Simulation summary

Calculations on Mg4Rh [Pbam] with r2SCAN meta-GGA yield an ε_2^inter(3 eV) of 10 and an ε_2^inter(5 eV) of 2.9.